DFT results

Crystal & Space group & System & Functional & Remark & Result \\
\hline
O vacancy with added 2 F near the interface of SiO2 on the polar faces of 4H-SiC & - & depth 5.0 Å from interface 1 into amorphous SiO₂, 4H-SiC Si face (0001) & HSE06 & one site in one model; not checked against measurements & binding energy (positive if bound) relative to 2 free F atoms (charge 0 before and after) 11.27 eV; binding energy (positive if bound) relative to 2 free F atoms (Fermi level at the VBM of 4H-SiC) 11.27 eV; binding energy (positive if bound) relative to 2 free F atoms (Fermi level at mid-gap of 4H-SiC) 11.27 eV; binding energy (positive if bound) relative to 2 free F atoms (Fermi level at the CBM of 4H-SiC) 11.27 eV \\
cubic Y2O3 & Ia-3 & Al on Y's site next to Ca on Y's site, charge 0, spin 1/2, on the Y site with 6 O at a mean 2.28 Å and the Y site with 6 O at a mean 2.28 Å, about C1 symmetry, nucleus: O with 2 Y at 2.22 to 2.28 Å and 1 Ca at 2.37 Å, with the most spin & HSE06 & a lower, rearranged state exists & net p spin on the atom (in its PAW sphere) 0.661 electrons \\
Ni(111)/w-Al₀.₈₆Sc₀.₁₄N(0001)/Ni(111) capacitor in short circuit & - & MFM stack with abrupt interfaces, single-domain FE of 8 cation layers, lower-fraction cation in ordered zigzag chains, FCC nickel strained to the FE lattice & r²SCAN+rVV10 & the same calculation in HSE06 missed its lab check & electron barrier (interface that the polarization points away from) 2.03 eV; electron barrier (interface that the polarization points toward) 2.28 eV; hole barrier (interface that the polarization points away from) 1.89 eV; hole barrier (interface that the polarization points toward) 1.64 eV \\
pair of neutral La and Pb atoms in vacuum & - & lowest state found, E(AB) − E(A) − E(B) & scalar-relativistic LDA & not checked against measurements & interaction energy (0.4 Å apart) 9588.0 eV; interaction energy (0.45 Å apart) 6745.1 eV; interaction energy (0.5 Å apart) 4896.1 eV; interaction energy (0.6 Å apart) 2691.0 eV; interaction energy (0.7 Å apart) 1555.8 eV; interaction energy (0.8 Å apart) 948.4 eV \\
the reaction Ir(hfac)(CO)2(g) + 9/7 (CH3)3CNH2(g) → Ir(s) + 24/7 C2H2(g) + 9/7 HCN(g) + 4 CO(g) + 1/2 H2(g) + 6 HF(g) & - & hfac: hexafluoroacetylacetonate & optB88-vdW//rev-vdW-DF2 & this method missed its lab check, putting depositions too far uphill & electronic reaction energy 12.74 eV; reaction free energy with each gas at 1 bar (200 °C) 2.06 eV; reaction free energy with each gas at 1 bar (300 °C) 0.08 eV; reaction free energy with each gas at 1 bar (400 °C) -1.91 eV \\
non-crystalline In-Ga oxide of metal composition In:Ga = 1:2 & - & O atom (bonded to 1 In and 2 Ga; 3.80 Å from the defect) at an O vacancy (charge 0; the missing O was bonded to 1 In and 2 Ga; nearest metals Ga at 1.5 Å, In at 1.5 Å, Ga at 2.5 Å, Ga at 3.3 Å and In at 3.4 Å) & LAK on r²SCAN geometries & such values missed their lab check; a learned potential made the glass & quadrupole coupling C_Q of ¹⁷O 6.05 MHz \\
amorphous In-Ga oxide (In:Ga = 1:5) & - & O atom (neighbours Ga at 1.89 Å (which has 5 O), Ga at 1.95 Å (6 O), Ga at 2.02 Å (5 O)), defect-free, quenched sample 8, 1 eV broadening, energy scale calibrated to ZnO's measured peak & r²SCAN with a full core hole & not checked against measurements; a learned potential made the glass & peak cross-section of the O K-edge absorption (1st of 4 peaks) 1.09 Mb; peak cross-section of the O K-edge absorption (2nd of 4 peaks) 0.78 Mb; peak cross-section of the O K-edge absorption (3rd of 4 peaks) 0.68 Mb; peak cross-section of the O K-edge absorption (4th of 4 peaks) 0.48 Mb \\
the reaction CH2CCHCCH* → CH2CCH* + CHC* on Al-terminated NiAl(100) & - & - & RPBE//rev-vdW-DF2 & - & activation barrier from the adsorbed reactant 1.52 eV; energy of the transition state relative to the gas-phase reactant -1.84 eV \\
hydroxylated α-cristobalite SiO₂(101) (single silanols, 4.9 OH/nm²) & - & reaction O-Zr(NEtMe)3* + H → O-Zr(NEtMe)2(NMeCHMe)* + H2 (hydrogen abstraction by a radical; following O-H* + Zr(NEtMe)4 → O-Zr(NEtMe)3* + HNEtMe; the grafted Zr is bonded to one O and one OH of the surface), 1.63 nm² surface cell & RPBE//r²SCAN+rVV10 & not checked against measurements; no other adsorption site was searched & adsorption energy before reaction (negative if bound) -0.03 eV \\
Al(N(CH3)2)(MeCp) adsorbed on Al-terminated D023-ZrAl3(110) & - & - & rev-vdW-DF2 & - & Al-N bond length within the adsorbate 1.97 Å; C-N bond length within the adsorbate 1.48 Å \\
AlN (aluminum nitride) & - & pair made of a S-for-N substitution and a Si-for-Al substitution (S_{N}–Si_{Al}), charge +1, spin 1/2, about Cs symmetry, nucleus: S with 3 Al at 2.23 to 2.27 Å and 1 Si at 2.30 Å, part of the defect, 2.3 Å from the atom with the most spin & r²SCAN on HSE06 geometries & the isotropic part lacks core polarization & isotropic ³³S hyperfine coupling a 1.45 MHz; axial ³³S hyperfine coupling b (A∥ = a + 2b) 0.31 MHz \\
free-standing (101) slab of polar orthorhombic (Pca21) Hf₀.₅Zr₀.₅O₂ with 8 cation layers & - & polar along c, Hf and Zr ordered in alternate layers, positive face with 3 adsorbed H₂O minus 1 H⁺, negative face with 3 adsorbed H₂O plus 1 H⁺, all per 37 Å² & one-shot HSE06 on r²SCAN+rVV10 orbitals and geometries & not checked against measurements; the bare film is only metastable; sensitive to the arrangement of H & change in ionisation energy from the bare film (from the bulk band edge, mean of both faces) -1.15 eV \\
diamond(100)-(2×1), with one H on each dimer atom, after replacing 4.0 H per nm² by F & - & reaction H(surface) + HF(g) → F(surface) + H2(g), surface unit cell of 1.01 nm² & rev-vdW-DF2//r²SCAN+rVV10 & r2SCAN+rVV10 missed its lab check on metals & mean reaction energy (from zero up to this coverage) 0.65 eV; mean reaction energy (from 1.0 per nm² up to this coverage) 0.65 eV \\
the reaction SiBr3CH3* → SiBr3* + CH3* on Si-terminated TiSi(210) (axes b < c < a) & - & - & optB88-vdW//rev-vdW-DF2 & the same calculation in rev-vdW-DF2 missed its lab check; only an estimate, as no saddle converged & activation barrier from the adsorbed reactant 0.70 eV; energy of the transition state relative to the gas-phase reactant -0.17 eV \\
bare monoclinic HfO2(001) & - & Hf atom (bonded to 3 N and 5 C, and to 2 O of the surface) of intact adsorbed HfCp(NMe2)3, coverage 0.95 per nm² & HSE06 ΔSCF on r²SCAN+rVV10 geometries & its lab check passed, but had no case like this; the surface is metastable, as it has a lower form; partly dissociated, with a bond stretched by over 18%; a bond of the surface opens; less sure for a transition metal in a compound & core-level Hf 4f7/2 binding-energy shift (relative to the substrate's own line) -0.80 eV \\
wurtzite AlN with Mg on 12.5% of the cation sites and Hf on 12.5% of the cation sites, with the dopants confined to every second basal plane & - & stress-free, Al36Mg6Hf6N48 cell, uniform polarization reversal through the layered hexagonal structure & r2SCAN & not checked against measurements & switching barrier 151.8 meV per formula unit; energy of the reversed state relative to the start, with the dopants left in place 0.0 meV per formula unit; spontaneous polarization (half the charge switched along c) 123.8 μC/cm² \\
wurtzite GaN & P63mc & Sc on Ga's site next to interstitial N, charge +2, spin 1/2, about Cs symmetry, nucleus: Ga with 3 N at 1.87 Å, 2.56 Å from the atom with the most spin & HSE06 & the isotropic part lacks core polarization & principal ⁶⁹Ga hyperfine value (smallest in size) 4.59 MHz; principal ⁶⁹Ga hyperfine value (middle in size) 4.72 MHz; principal ⁶⁹Ga hyperfine value (largest in size) 5.62 MHz \\
vertical stack of monolayer ZrS₂ (top) and polar monolayer CuBiP₂S₆ (bottom) & - & √3×√3 supercell stacked on 1×1 with a 30° rotation, lattice mismatch taken up by the polar layer, whose dipole points towards the ZrS₂ on its side with Cu & HSE06 on r²SCAN+rVV10 geometries & not checked against measurements & valence band offset (ZrS2's edge minus the polar layer's) -0.644 eV; valence band edge of ZrS2 relative to the vacuum below the polar layer -7.486 eV; conduction band edge of ZrS2 relative to the vacuum below the polar layer -5.460 eV \\
(110) ZnF₂ & - & reaction Zn(tfac)* + F* + Htfac(g) → Zn(tfac)2* + HF(g) (tfac = trifluoroacetylacetonate) at a top Zn atom (originally bonded to 5 F), surface unit cell of 1.65 nm² & r²SCAN+rVV10 & not checked against measurements; a state may be metastable & reaction energy of the ligand's uptake 0.18 eV \\
formation of SiH₂CH₃* and H* from SiH₃CH₃* on the Co/Si-terminated CoSi(100) slab with CH₃ preadsorbed at a surface density of 6.8 nm⁻² & - & 1.17 nm² surface supercell & RPBE//rev-vdW-DF2 & the layer rearranges into a higher form than its reference, and a lower one may exist; any barrier to entering the layer is left out & energy of the transition state relative to the gas-phase reactant 0.89 eV \\
chlorine substituting for oxygen in amorphous gallium zinc oxide with Ga:Zn = 2:1 & - & at an O site with original bond lengths of 1.83 and 1.84 Å (Ga–O) and 2.02 Å (Zn–O) & HSE06 (relaxed in HSE06) & a learned potential made the glass; not checked against measurements; one site in one model; includes a lasting rearrangement of the glass & reaction energy of filling the O vacancy (negative if favourable) (from ½Cl2, charge 0 when empty and +1 when filled, Fermi level at the conduction band minimum) -1.57 eV \\
amorphous GeS2 & - & reaction Ge-S + HCl → Ge-Cl + H-S of one molecule with one Ge-S bond, at one 2.22 Å bond picked as typical, with the attacked Ge bonded to 4 S, and the leaving S to 2 Ge at an angle of 106° to the bond & r²SCAN+rVV10 & this method missed its lab check on reaction energies; a learned potential made the glass & reaction energy (from the free gas and the empty glass, negative if favourable) 0.14 eV \\
O vacancy with added H near the Al₂O₃/In-terminated InAs(001) interface & - & 0.4 Å into the amorphous Al2O3 from interface 1, the upper cation-terminated (001) face of InAs against Al2O3 & HISS & one site in one model; shallow levels aren't counted; the passivant doesn't stay bonded at the defect; includes a wider rearrangement of the stack; its depth differs with its charge & stable charge with the Fermi level at the VBM of InAs 3 e; stable charge with the Fermi level at the CBM of InAs 1 e \\
(001) SnF₄ & - & reaction SnI4* → Sn vacancy + SnI4(g) at a top Sn atom (originally bonded to 6 F), surface unit cell of 1.65 nm² & ωB97M-V//r²SCAN+rVV10 & not checked against measurements; a state may be metastable & desorption energy of the etch product 1.56 eV \\